compound; symmetry; functional; AFQMC atomization energy per atom [eV atom⁻¹]; proportion of the cohesion energy arising from correlation effects [%]
MgAl2GeN4; #31; AFQMC on cohesion (with the RPA's size correction); 5.21; 38.7
Mg3ZnS4; P-43m; AFQMC on cohesion (with the RPA's size correction); 3.78; 29
sodium gallium sulfide (NaGaS2); #122; AFQMC on cohesion (with the RPA's size correction); 3.683; 35
potassium mercury tin telluride (K2HgSnTe4); #121; AFQMC on cohesion (with the RPA's size correction); 2.58; 49